First-principles data

Q: What does r2SCAN give for Ti2RuIr (P4/mmm, No. 123)?
A: The interband ε2 at 3 eV is 28 and the interband ε2 at 5 eV is 16.